First-principles data

At the DFT (PBEsol) level, the point defect Pb_{Sn} in tetragonal CuPd₂Sn (P4/mmm) (25% Pb) shows a density of states within about 0.4 eV of the Fermi level of 0.393 states/eV per atom.